Relaxed structures from a DFT study of an O vacancy near the interface of Hf0.5Zr0.5O2/SiO2 on Si(001)

They can include metastable forms and reference structures, such as a clean host or a free molecule. Learned potentials proposed many of the starting structures, and made any amorphous part.

A periodic cell (H4Hf17O129Si122Zr16, charge -2), relaxed in r2SCAN:
288
Lattice="10.8885 0 0 0 10.8885 0 1.0861 -0.355 38.0228" pbc="T T T"
O 8.408 8.176 0.187
Si 4.826 4.576 0.285
Si 9.573 9.384 0.293
Si 0.68 0.8 0.39
Si 2.032 7.018 0.439
Si 7.266 7.044 0.479
Si 4.084 9.403 0.468
Si 7.484 1.797 0.64
Si 9.183 3.538 0.647
Si 2.766 0.136 1.541
Si 0.255 8.148 1.576
Si 5.617 2.802 1.653
Si 3.075 5.352 1.688
Si 5.642 8.183 1.745
Si 8.456 -0.005 1.762
Si 0.114 2.606 1.8
Si 8.305 5.393 1.773
Si 4.25 1.36 2.951
Si 1.546 4.07 2.993
Si 9.791 6.771 2.999
Si 1.555 9.557 2.991
Si 6.924 4.098 3.147
Si 4.311 6.783 3.105
Si 7.001 9.558 3.08
Si 9.724 1.309 3.242
Si 5.59 0.014 4.389
Si 2.915 2.712 4.36
Si 0.215 5.421 4.397
Si 8.396 8.143 4.373
Si 2.907 8.184 4.386
Si 8.31 2.714 4.483
Si 5.629 5.462 4.517
Si 0.235 10.829 4.487
Si 6.942 1.344 5.795
Si 1.593 1.357 5.787
Si 4.236 4.065 5.786
Si 9.727 4.084 5.789
Si 1.551 6.806 5.751
Si 7.043 6.818 5.808
Si 4.272 9.527 5.781
Si 9.726 9.48 5.796
Si 8.346 -0.019 7.114
Si 0.206 2.712 7.139
Si 5.607 2.717 7.147
Si 2.898 5.455 7.126
Si 5.652 8.173 7.148
Si 2.931 0.002 7.169
Si 8.378 5.438 7.173
Si 11.082 8.126 7.151
Si 9.703 1.344 8.479
Si 4.29 1.367 8.537
Si 1.553 4.102 8.498
Si 6.982 4.066 8.503
Si 4.281 6.789 8.495
Si 9.729 6.795 8.546
Si 1.552 9.503 8.498
Si 7.016 9.533 8.514
Si 11.041 -0.042 9.833
Si 5.679 0.013 9.878
Si 8.334 2.691 9.858
Si 2.937 2.772 9.856
Si 5.633 5.428 9.87
Si 11.086 5.43 9.894
Si 2.938 8.162 9.862
Si 8.356 8.166 9.891
Si 1.544 1.361 11.087
Si 9.671 4.068 11.207
Si 1.573 6.808 11.232
Si 6.974 6.8 11.234
Si 4.338 9.522 11.208
Si 7.015 1.346 11.3
Si 4.305 4.091 11.291
Si 9.694 9.525 11.284
Si 2.952 0.07 12.42
Si 11.047 2.64 12.451
Si 8.325 5.446 12.59
Si 2.953 5.502 12.623
Si 5.667 8.17 12.644
Si 11.1 8.163 12.597
Si 8.32 -0.048 12.716
Si 5.668 2.716 12.677
Si 1.519 4.025 13.731
Si 1.655 9.596 13.777
Si 4.27 1.297 13.947
Si 9.72 6.801 13.948
Si 9.773 1.314 13.957
Si 7.002 4.109 14.055
Si 4.243 6.908 14.068
Si 6.99 9.471 14.171
Si 2.62 2.505 15.085
Si 10.928 5.171 15.088
Si 0.552 0.18 15.195
Si 8.72 2.962 15.216
Si 3.272 8.763 15.247
Si 5.843 5.762 15.332
Si 5.085 10.388 15.262
Si 8.231 7.837 15.473
O 1.562 1.386 15.65
O 9.838 4.076 15.719
O 7.053 6.756 15.809
H 0.832 5.801 16.169
O 3.065 3.315 16.43
O 8.173 2.195 16.56
O 11.2 10.254 16.611
H 5.355 -0.068 16.666
O 5.095 5.415 16.747
O 2.491 8.65 16.728
O 8.91 8.104 16.964
Si 1.287 9.363 17.57
O 6.487 3.59 17.934
Si 7.859 2.739 18.046
Si 2.593 3.376 17.972
O 10.026 5.921 18.005
O 1.069 3.976 18.091
Si 5.303 4.67 18.151
Si 9.782 7.514 18.205
O 11.223 8.248 18.259
O 9.23 3.481 18.547
O 2.674 1.898 18.602
O 3.823 4.208 18.665
Si 10.508 4.508 18.655
O 1.97 10.256 18.742
O 7.432 1.54 19.017
O 5.915 5.608 19.326
Si 2.073 0.761 19.564
O 8.996 7.753 19.638
O 0.571 1.274 19.935
O 6.649 10.107 20.013
O 10.754 4.778 20.225
Si 7.525 0.573 20.293
O 9.122 0.272 20.454
Si 6.384 5.237 20.833
O 2.942 0.601 20.913
Si 10.379 1.044 21.088
O 7.839 4.594 21.089
Si 9.214 8.029 21.227
Hf 6.002 8.836 21.354
O 5.307 4.186 21.482
O 6.378 6.71 21.533
O 10.413 8.978 21.546
O 7.092 1.233 21.692
O 3.279 5.775 21.717
Zr 9.743 4.498 21.84
O 10.031 2.436 21.914
O 4.145 8.261 21.919
O 9.355 6.635 22.102
O 7.883 8.626 22.057
O 2.877 3.161 22.209
Si 3.914 4.383 22.247
O 1.554 7.685 22.202
O 11.004 0.296 22.386
Si 3.03 7.201 22.422
O 5.406 10.309 22.616
Hf 3.173 1.062 22.828
O 11.321 4.815 23.179
Zr 0.687 9.241 23.154
O 2.575 9.987 23.314
Zr 7.608 6.676 23.377
Hf 6.6 0.878 23.588
O 4.925 1.978 23.612
O 1.602 1.83 23.767
O 3.858 4.613 23.905
O 6.477 5.047 23.854
Hf 10.443 1.564 24
O 8.426 1.995 24.04
O 8.876 4.9 23.969
O 3.357 7.221 24.093
O 5.89 7.649 24.086
Hf 1.862 3.84 24.223
Zr 4.438 9.231 24.181
O 11.491 7.85 24.727
Zr 10.449 6.04 24.797
O 8.749 7.493 24.842
O 10.633 10.647 24.802
O 6.263 10.175 24.934
Hf 5.053 5.957 25.034
O 3.729 0.349 25.093
Zr 7.524 3.642 25.07
O 11.004 3.1 25.305
O 1.415 5.493 25.512
O 6.596 1.705 25.589
Zr 4.548 2.231 25.789
O 2.706 3.036 25.962
O 5.601 4.056 25.975
Hf 2.167 7.336 26.08
O 3.725 8.781 26.096
O 6.726 6.297 26.356
O 3.787 6.063 26.569
O 8.629 9.772 26.598
O 9.802 6.015 26.67
Zr 6.813 -0.23 26.832
O 1.466 0.803 26.912
Hf 8.315 7.612 26.852
O 1.277 9.138 26.934
Hf 10.533 10.456 26.857
O 8.014 3.772 26.967
Zr 3.032 10.493 26.977
O 9.941 1.49 27.112
Hf 0.936 2.741 27.224
O 4.746 0.88 27.399
O 6.525 8.801 27.625
Zr 6.51 4.945 27.949
O 1.913 6.893 28.111
O 9.966 7.944 28.113
O 7.308 1.157 28.249
O 10.404 3.947 28.262
O 2.253 3.78 28.396
Hf 8.894 2.528 28.47
O 4.913 3.675 28.488
Zr 3.371 5.484 28.578
O 8.029 6.206 28.609
Hf 9.962 5.879 28.844
O 5.23 6.416 28.924
O 10.613 10.355 28.938
O 2.778 9.731 28.959
Zr 0.831 8.529 29.069
Zr 5.628 1.905 29.28
O 0.913 1.887 29.41
O 7.306 3.491 29.471
Hf 5.792 8.345 29.473
O 5.439 10.487 29.717
O 3.741 1.517 29.934
O 11.096 6.934 30.194
Hf 2.355 2.966 30.29
O 9.267 1.903 30.353
O 2.927 5.091 30.461
O 7.406 8.235 30.454
Hf 3.635 10.38 30.598
Zr 10.894 0.507 30.678
O 9.552 4.711 30.789
O 4.424 8.486 30.961
O 0.897 9.376 30.981
O 5.832 2.552 31.33
Zr 7.922 3.275 31.508
O 1.987 0.876 31.644
O 1.034 3.691 31.713
Si 10.571 4.527 32.025
Si 7.731 8.434 32.026
O 7.067 4.985 32.13
O 3.48 3.356 32.171
O 2.409 7.22 32.339
O 9.194 7.87 32.27
Hf 11.186 7.885 32.258
O 9.888 0.156 32.39
O 7.49 9.981 32.399
Si 4.831 2.608 32.625
Zr 2.516 5.181 32.59
O 7.781 1.721 32.708
O 11.231 5.826 32.708
O 6.512 7.633 32.836
O 3.205 9.848 32.752
O 4.29 1.099 32.937
Si 8.411 0.278 33.041
O 4.746 5.975 33.041
Si 2.761 0.493 33.055
O 9.728 3.626 33.116
Hf 4.063 7.97 33.055
Si 6.393 5.98 33.181
O 5.41 3.318 33.962
O 11.244 8.789 33.996
O 1.917 0.831 34.337
O 2.461 5.252 34.53
O 7.23 5.871 34.563
O 8.261 0.104 34.652
Si 9.981 3.475 34.799
O 3.434 7.656 34.9
O 11.514 2.933 35.074
O 9.301 7.532 35.208
O 8.778 2.55 35.311
O 9.668 4.965 35.317
Si 10.777 8.217 35.442
Si 1.927 1.967 35.524
O 3.48 2.512 35.469
Si 5.102 2.806 35.522
Si 8.541 6.137 35.517
O 6.204 1.586 35.617
Si 2.457 6.509 35.569
Si 7.817 1.28 35.686
O 11.835 7.038 35.778
O 5.398 3.815 36.721
O 10.811 9.289 36.658
O 1.727 1.263 36.92
O 2.862 5.931 37.013
O 7.948 6.144 36.999
O 8.184 0.829 37.168
H 10.692 3.557 37.297
H 5.83 9.582 37.263
O 4.118 7.878 38.006

A periodic cell (H4Hf17O129Si122Zr16, charge +2), relaxed in r2SCAN:
288
Lattice="10.8885 0 0 0 10.8885 0 1.0861 -0.355 38.0228" pbc="T T T"
O 3.018 8.263 0.022
O 8.319 8.127 0.231
Si 9.457 9.284 0.229
Si 3.772 3.639 0.297
Si 1.828 1.978 0.378
Si 2.002 7.037 0.367
Si 4.122 9.407 0.401
Si 7.211 6.966 0.468
Si 7.487 1.814 0.55
Si 9.209 3.581 0.594
Si 0.242 8.166 1.546
Si 2.875 0.144 1.577
Si 5.597 2.768 1.643
Si 8.479 0.037 1.712
Si 2.987 5.401 1.726
Si 5.642 8.195 1.735
Si 0.177 2.797 1.83
Si 8.321 5.384 1.794
Si 1.545 9.589 2.94
Si 4.284 1.378 3.021
Si 9.783 6.81 2.99
Si 7.04 9.576 3.035
Si 9.818 1.318 3.144
Si 6.895 4.112 3.115
Si 1.536 4.185 3.126
Si 4.33 6.789 3.083
Si 5.646 0.023 4.41
Si 2.926 2.749 4.412
Si 8.353 2.724 4.407
Si 2.913 8.212 4.352
Si 8.404 8.177 4.379
Si 0.264 -0.034 4.482
Si 0.192 5.522 4.48
Si 5.636 5.475 4.527
Si 1.597 1.379 5.797
Si 7.001 1.378 5.771
Si 4.256 4.098 5.809
Si 9.714 4.104 5.774
Si 7.049 6.842 5.795
Si 1.573 6.88 5.774
Si 4.284 9.542 5.756
Si 9.745 9.515 5.784
Si 8.371 0.011 7.126
Si 0.203 2.741 7.147
Si 5.649 2.742 7.149
Si 2.91 5.494 7.146
Si 2.951 0.021 7.172
Si 8.38 5.459 7.18
Si 0.209 8.182 7.178
Si 5.658 8.196 7.151
Si 4.317 1.389 8.521
Si 9.715 1.373 8.49
Si 1.558 4.131 8.492
Si 6.997 4.094 8.514
Si 4.296 6.82 8.505
Si 9.741 6.822 8.536
Si 1.571 9.543 8.513
Si 7.027 9.557 8.504
Si 5.694 0.036 9.889
Si 11.057 -0.007 9.859
Si 8.346 2.717 9.885
Si 2.954 2.796 9.853
Si 5.646 5.456 9.893
Si 11.095 5.458 9.904
Si 2.95 8.192 9.884
Si 8.366 8.187 9.899
Si 1.566 1.391 11.091
Si 9.686 4.099 11.213
Si 1.584 6.832 11.233
Si 6.99 6.827 11.243
Si 4.357 9.543 11.213
Si 7.023 1.367 11.308
Si 4.314 4.112 11.293
Si 9.703 9.547 11.284
Si 2.967 0.096 12.443
Si 11.065 2.667 12.474
Si 2.961 5.526 12.635
Si 8.338 5.468 12.62
Si 11.106 8.181 12.611
Si 8.327 -0.032 12.73
Si 5.676 2.739 12.695
Si 5.683 8.194 12.669
Si 1.529 4.059 13.74
Si 1.669 9.609 13.77
Si 9.786 1.328 13.95
Si 4.282 1.319 13.965
Si 9.736 6.822 13.961
Si 7.01 4.126 14.064
Si 4.246 6.934 14.067
Si 7.001 9.494 14.187
Si 2.624 2.536 15.112
Si 10.947 5.197 15.127
Si 0.558 0.186 15.216
Si 8.729 2.965 15.248
Si 3.274 8.785 15.273
Si 5.101 10.419 15.291
Si 5.838 5.777 15.366
Si 8.248 7.855 15.508
O 1.562 1.403 15.616
O 9.85 4.087 15.687
O 7.061 6.774 15.768
H 0.858 5.828 16.194
O 3.057 3.347 16.435
O 8.182 2.184 16.559
O 11.208 10.244 16.596
H 5.388 -0.034 16.686
O 2.484 8.65 16.716
O 5.08 5.45 16.755
O 8.919 8.116 16.973
Si 1.287 9.363 17.596
O 6.486 3.608 17.848
Si 2.585 3.392 17.997
O 10.025 5.923 17.971
Si 7.847 2.749 18.057
O 1.061 3.993 18.073
Si 5.309 4.676 18.163
Si 9.783 7.507 18.234
O 11.225 8.243 18.252
O 9.226 3.494 18.514
O 2.666 1.9 18.576
O 3.826 4.217 18.662
Si 10.502 4.519 18.669
O 1.984 10.271 18.723
O 7.389 1.566 19.019
O 5.943 5.6 19.317
Si 2.077 0.774 19.57
O 8.988 7.743 19.639
O 0.572 1.276 19.919
O 6.642 10.111 19.997
O 10.748 4.798 20.222
Si 7.515 0.577 20.29
O 9.118 0.293 20.406
Si 6.393 5.239 20.842
O 2.955 0.605 20.9
Si 10.371 1.047 21.073
O 7.846 4.589 21.075
Si 9.21 8.033 21.235
Hf 6 8.846 21.355
O 5.31 4.187 21.469
O 6.385 6.717 21.524
O 10.419 8.98 21.514
O 7.095 1.229 21.693
O 3.282 5.773 21.701
O 10.027 2.44 21.894
Zr 9.739 4.498 21.854
O 4.15 8.258 21.922
O 9.35 6.639 22.103
O 7.883 8.639 22.057
O 2.883 3.156 22.196
Si 3.916 4.382 22.237
O 1.557 7.688 22.183
O 10.988 0.293 22.369
Si 3.029 7.196 22.412
O 5.389 10.32 22.614
Hf 3.176 1.061 22.824
Zr 0.688 9.237 23.136
O 11.324 4.818 23.171
O 2.572 9.988 23.305
Zr 7.605 6.681 23.381
Hf 6.594 0.877 23.59
O 4.917 1.979 23.625
O 1.599 1.828 23.753
O 3.858 4.612 23.894
O 6.48 5.046 23.851
Hf 10.44 1.56 23.984
O 8.422 1.997 24.035
O 8.877 4.894 23.957
O 3.351 7.214 24.085
O 5.886 7.645 24.087
Hf 1.864 3.838 24.21
Zr 4.433 9.222 24.17
O 11.489 7.843 24.713
Zr 10.449 6.033 24.791
O 8.749 7.483 24.845
O 10.635 10.647 24.793
O 6.26 10.168 24.926
Hf 5.048 5.951 25.025
O 3.722 0.344 25.1
Zr 7.529 3.639 25.066
O 11.002 3.096 25.294
O 1.412 5.483 25.509
O 6.596 1.695 25.594
Zr 4.555 2.233 25.797
O 2.708 3.027 25.949
O 5.6 4.049 25.968
Hf 2.16 7.329 26.061
O 3.718 8.775 26.085
O 6.723 6.284 26.36
O 3.782 6.056 26.565
O 8.635 9.755 26.59
O 9.797 5.996 26.668
Zr 6.832 -0.249 26.814
Hf 8.313 7.593 26.849
Hf 10.536 10.45 26.837
O 1.466 0.797 26.921
O 1.272 9.128 26.926
O 8.006 3.753 26.974
Zr 3.03 10.483 26.965
O 9.941 1.48 27.107
Hf 0.927 2.735 27.196
O 4.723 0.879 27.406
O 6.527 8.79 27.627
Zr 6.502 4.93 27.944
O 1.887 6.869 28.101
O 9.964 7.922 28.115
O 7.296 1.131 28.251
O 10.399 3.924 28.271
O 2.247 3.758 28.392
Hf 8.884 2.51 28.458
O 4.907 3.637 28.475
Zr 3.354 5.473 28.549
O 8.028 6.175 28.614
Hf 9.96 5.863 28.826
O 5.212 6.397 28.923
O 2.779 9.698 28.946
O 10.614 10.338 28.935
Zr 0.83 8.516 29.049
Zr 5.614 1.872 29.265
O 0.912 1.866 29.441
O 7.293 3.464 29.477
Hf 5.781 8.325 29.459
O 5.408 10.455 29.718
O 3.733 1.49 29.973
O 11.075 6.933 30.212
Hf 2.356 2.952 30.278
O 9.251 1.877 30.359
O 2.908 5.094 30.453
O 7.387 8.196 30.46
Hf 3.606 10.349 30.591
Zr 10.889 0.488 30.665
O 9.546 4.674 30.811
O 4.419 8.461 30.98
O 0.929 9.364 30.976
O 5.848 2.495 31.333
Zr 7.921 3.241 31.482
O 1.975 0.864 31.706
O 1.051 3.684 31.729
Si 10.58 4.509 32.029
Si 7.713 8.415 32.023
O 3.503 3.366 32.16
O 7.083 4.955 32.157
Hf 11.166 7.861 32.204
O 2.399 7.218 32.349
O 9.175 7.864 32.306
O 9.888 0.103 32.39
O 7.46 9.965 32.392
Zr 2.517 5.181 32.542
Si 4.837 2.597 32.602
O 11.222 5.816 32.716
O 7.805 1.714 32.756
O 3.234 9.841 32.791
O 6.508 7.608 32.86
Si 8.41 0.246 33.013
O 4.275 1.129 33.035
Hf 4.072 7.959 33.024
Si 2.764 0.473 33.09
O 9.769 3.595 33.147
O 4.737 5.952 33.053
Si 6.384 5.956 33.177
O 5.463 3.334 33.93
O 11.222 8.715 34.012
O 1.935 0.757 34.426
O 2.425 5.217 34.524
O 8.272 0.051 34.644
O 7.196 5.838 34.598
Si 9.989 3.442 34.792
O 3.429 7.642 34.913
O 11.509 2.882 35.161
O 9.274 7.471 35.347
O 8.805 2.514 35.357
O 3.492 2.552 35.372
Si 5.113 2.778 35.425
O 9.653 4.912 35.372
Si 10.771 8.147 35.431
Si 1.968 1.975 35.5
Si 8.503 6.061 35.537
Si 2.453 6.485 35.517
Si 7.823 1.245 35.624
O 6.211 1.572 35.605
O 11.843 7.015 35.871
O 10.797 9.252 36.675
O 5.303 3.692 36.773
O 1.987 1.405 37.029
O 2.897 5.906 36.99
O 8.152 0.793 37.145
O 7.883 5.992 37.052
H 5.837 9.572 37.183
H 10.755 3.67 37.288

A periodic cell (H4Hf17O129Si122Zr16, charge -1, net moment 1 μB), relaxed in r2SCAN:
288
Lattice="10.8885 0 0 0 10.8885 0 1.0861 -0.355 38.0228" pbc="T T T"
O 8.421 8.176 0.187
Si 4.63 4.385 0.339
Si 9.586 9.392 0.285
Si 0.686 0.79 0.381
Si 2.025 7.058 0.41
Si 7.295 7.049 0.496
Si 4.109 9.414 0.451
Si 7.538 1.793 0.607
Si 9.221 3.551 0.632
Si 2.786 0.144 1.518
Si 0.268 8.174 1.571
Si 5.697 2.774 1.682
Si 3.037 5.421 1.717
Si 5.66 8.201 1.744
Si 8.482 0.002 1.76
Si 0.136 2.604 1.79
Si 8.348 5.396 1.783
Si 4.255 1.365 2.947
Si 1.557 4.061 3
Si 9.821 6.79 3.001
Si 1.578 9.575 2.985
Si 4.342 6.807 3.119
Si 7.025 9.571 3.078
Si 9.745 1.318 3.241
Si 6.96 4.123 3.165
Si 5.616 0.031 4.385
Si 2.94 2.724 4.367
Si 0.24 5.438 4.399
Si 2.922 8.203 4.386
Si 8.419 8.157 4.373
Si 8.336 2.719 4.489
Si 5.649 5.475 4.527
Si 0.257 10.842 4.486
Si 1.612 1.367 5.79
Si 6.964 1.357 5.8
Si 4.257 4.077 5.793
Si 9.752 4.095 5.788
Si 1.574 6.821 5.755
Si 7.067 6.835 5.809
Si 4.291 9.546 5.777
Si 9.748 9.493 5.796
Si 8.368 -0.008 7.115
Si 0.227 2.724 7.141
Si 2.918 5.469 7.129
Si 5.672 8.191 7.144
Si 2.95 0.015 7.171
Si 5.628 2.727 7.152
Si 8.401 5.45 7.171
Si 0.213 8.139 7.153
Si 4.309 1.379 8.54
Si 9.722 1.356 8.481
Si 1.572 4.115 8.5
Si 7.004 4.078 8.504
Si 4.301 6.805 8.494
Si 9.749 6.808 8.547
Si 1.571 9.515 8.5
Si 7.036 9.546 8.515
Si 11.06 -0.03 9.834
Si 5.698 0.025 9.88
Si 8.353 2.703 9.86
Si 2.955 2.784 9.856
Si 5.653 5.443 9.869
Si 11.103 5.441 9.895
Si 2.956 8.174 9.864
Si 8.374 8.177 9.892
Si 1.561 1.374 11.088
Si 9.688 4.08 11.208
Si 1.59 6.819 11.232
Si 6.993 6.813 11.235
Si 4.356 9.534 11.208
Si 7.032 1.358 11.301
Si 4.323 4.104 11.288
Si 9.711 9.536 11.284
Si 2.969 0.082 12.419
Si 11.063 2.651 12.452
Si 2.969 5.513 12.622
Si 8.342 5.457 12.591
Si 5.683 8.181 12.644
Si 11.115 8.172 12.597
Si 8.335 -0.038 12.715
Si 5.684 2.728 12.676
Si 1.534 4.037 13.73
Si 1.671 9.606 13.772
Si 4.284 1.309 13.947
Si 9.736 6.812 13.95
Si 9.787 1.325 13.955
Si 7.017 4.12 14.053
Si 4.257 6.92 14.066
Si 7.004 9.481 14.171
Si 2.631 2.514 15.085
Si 10.943 5.181 15.091
Si 0.564 0.187 15.191
Si 8.733 2.971 15.216
Si 3.284 8.773 15.245
Si 5.853 5.77 15.332
Si 5.098 10.399 15.262
Si 8.242 7.847 15.474
O 1.575 1.392 15.643
O 9.852 4.085 15.715
O 7.064 6.765 15.802
H 0.847 5.811 16.171
O 3.07 3.324 16.43
O 8.181 2.202 16.555
O 11.208 10.257 16.601
H 5.371 -0.056 16.664
O 5.103 5.422 16.742
O 2.498 8.654 16.72
O 8.917 8.114 16.963
Si 1.293 9.367 17.565
O 6.484 3.588 17.927
Si 7.86 2.744 18.043
Si 2.594 3.385 17.972
O 10.029 5.928 17.999
O 1.07 3.984 18.087
Si 5.306 4.673 18.147
Si 9.787 7.521 18.205
O 11.229 8.253 18.255
O 9.229 3.49 18.544
O 2.672 1.907 18.601
O 3.824 4.218 18.661
Si 10.508 4.514 18.651
O 1.975 10.262 18.732
O 7.437 1.542 19.014
O 5.92 5.609 19.321
Si 2.069 0.767 19.556
O 9 7.757 19.637
O 11.452 1.274 19.925
O 6.641 10.113 20.012
O 10.752 4.782 20.222
Si 7.519 0.578 20.293
O 9.114 0.273 20.464
Si 6.377 5.237 20.831
O 2.935 0.603 20.908
Si 10.378 1.044 21.084
O 7.832 4.598 21.095
Si 9.209 8.03 21.226
Hf 5.996 8.837 21.348
O 5.298 4.186 21.477
O 6.365 6.71 21.531
O 10.402 8.983 21.553
O 7.077 1.24 21.69
O 3.271 5.777 21.71
Zr 9.739 4.499 21.833
O 10.027 2.435 21.913
O 4.141 8.262 21.933
O 9.35 6.636 22.102
O 7.873 8.623 22.053
O 2.867 3.161 22.204
Si 3.905 4.384 22.239
O 1.548 7.689 22.199
O 11.014 0.3 22.38
Si 3.022 7.199 22.421
O 5.396 10.31 22.617
Hf 3.16 1.062 22.818
O 11.315 4.815 23.179
Zr 0.682 9.242 23.152
O 2.573 9.988 23.318
Zr 7.599 6.67 23.37
Hf 6.585 0.88 23.584
O 4.905 1.973 23.622
O 1.598 1.831 23.771
O 3.849 4.613 23.898
O 6.471 5.043 23.853
Hf 10.436 1.566 23.99
O 8.416 1.993 24.039
O 8.869 4.896 23.967
O 3.347 7.216 24.094
O 5.882 7.643 24.091
Hf 1.856 3.84 24.22
Zr 4.434 9.223 24.174
O 11.482 7.846 24.727
Zr 10.439 6.037 24.793
O 8.737 7.485 24.841
O 10.622 10.649 24.797
O 6.255 10.172 24.931
Hf 5.042 5.951 25.029
O 3.72 0.345 25.11
Zr 7.522 3.64 25.068
O 10.995 3.095 25.304
O 1.404 5.487 25.515
O 6.587 1.699 25.592
Zr 4.546 2.229 25.802
O 2.704 3.03 25.958
O 5.594 4.05 25.967
Hf 2.157 7.329 26.075
O 3.713 8.777 26.092
O 6.715 6.288 26.359
O 3.778 6.054 26.569
O 8.624 9.762 26.594
O 9.788 6.005 26.668
Zr 6.819 -0.238 26.824
Hf 8.304 7.598 26.848
Hf 10.527 10.453 26.848
O 1.458 0.797 26.911
O 1.267 9.131 26.933
O 8.001 3.762 26.972
Zr 3.021 10.483 26.976
O 9.93 1.483 27.115
Hf 0.924 2.735 27.217
O 4.722 0.878 27.406
O 6.515 8.798 27.625
Zr 6.496 4.935 27.945
O 1.901 6.885 28.111
O 9.953 7.93 28.116
O 7.292 1.147 28.25
O 10.392 3.937 28.265
O 2.241 3.768 28.396
Hf 8.881 2.52 28.472
O 4.905 3.646 28.468
Zr 3.353 5.475 28.572
O 8.015 6.192 28.61
Hf 9.947 5.868 28.841
O 5.214 6.401 28.926
O 10.601 10.345 28.933
O 2.767 9.719 28.959
Zr 11.704 8.519 29.066
Zr 5.615 1.893 29.286
O 0.898 1.875 29.412
O 7.288 3.478 29.48
Hf 5.778 8.331 29.469
O 5.424 10.475 29.72
O 3.731 1.508 29.948
O 11.08 6.923 30.197
Hf 2.34 2.952 30.29
O 9.251 1.891 30.358
O 2.922 5.074 30.462
O 7.384 8.21 30.461
Hf 3.621 10.367 30.596
Zr 10.877 0.495 30.673
O 9.529 4.699 30.793
O 4.412 8.473 30.964
O 11.766 9.364 30.981
O 5.813 2.549 31.341
Zr 7.904 3.263 31.511
O 1.97 0.865 31.644
O 1.016 3.683 31.712
Si 10.552 4.517 32.024
Si 7.71 8.415 32.032
O 3.457 3.344 32.185
O 7.063 4.965 32.178
Hf 11.162 7.869 32.248
O 2.389 7.208 32.334
O 9.17 7.849 32.283
O 9.872 0.135 32.389
O 7.469 9.964 32.399
Si 4.809 2.597 32.631
Zr 2.494 5.171 32.583
O 7.765 1.706 32.714
O 11.211 5.813 32.713
O 3.189 9.837 32.752
O 6.495 7.617 32.853
Si 8.394 0.26 33.033
O 4.27 1.091 32.958
Hf 4.045 7.958 33.045
Si 2.742 0.48 33.052
O 9.712 3.614 33.119
O 4.726 5.96 33.056
Si 6.372 5.969 33.208
O 5.384 3.299 33.981
O 11.208 8.748 34.005
O 1.891 0.813 34.335
O 2.437 5.235 34.532
O 8.246 0.084 34.649
O 7.18 5.868 34.614
Si 9.954 3.463 34.794
O 3.401 7.652 34.895
O 11.485 2.917 35.08
O 8.75 2.541 35.313
O 9.631 4.946 35.329
O 9.263 7.511 35.273
Si 1.891 1.945 35.517
O 3.451 2.483 35.489
Si 5.069 2.759 35.517
Si 10.752 8.189 35.453
O 6.186 1.56 35.635
Si 8.502 6.11 35.554
Si 2.433 6.499 35.557
Si 7.805 1.259 35.676
O 11.81 7.014 35.803
O 10.81 9.284 36.655
O 5.352 3.757 36.754
O 1.687 1.242 36.916
O 2.869 5.937 37.006
O 7.924 6.075 37.058
O 8.183 0.817 37.163
H 10.73 3.595 37.292
H 5.866 9.588 37.25
O 4.144 7.889 37.988
